Calculated properties

Calculations on nickelous oxide (NiO) [Fm-3m, No. 225] with a learned potential, Reuss's bound at 300 K, on a structure that the potential relaxed and DFT didn't yield a MLIP-predicted bulk modulus (Reuss average) at 300 K of 206.2 GPa. In experiments on it, the bulk modulus is 191 GPa.